- two-step (AB) thermal ALD of Ir on single-crystal Ir(111), A = IrCl3, B = NH3, doses: 10 Pa for 2 s then 100 Pa for 10 s, with 5 s purges: a mean-field microkinetic model on r2SCAN+rVV10//rev-vdW-DF2 (worse than guessing on published processes) (remark: this model missed its lab check; unlimited, CVD-like growth from an endless supply of gas) net Ir growth per cycle (300 °C) 2.7 atoms/nm², net Ir growth per cycle (400 °C) 93 atoms/nm²